Calculated properties

Task: estimate the r²SCAN+rVV10 result for orthorhombic NiZrSnSe3 (Cmcm, #63).
Answer: Im ε_inter at ħω = 3 eV 11 and Im ε_inter at ħω = 5 eV 11